Computed values

## Cd1 Mg1 S1 Se1 (R3m), +0.75% uniaxial deformation along [112̄0]
PBEsol results
effective mass of electrons: 0.15 m_e

## InAl5Sb6 (Pmm2)
PBE results
remark: doubtful
effective mass of electrons: 0.16 m_e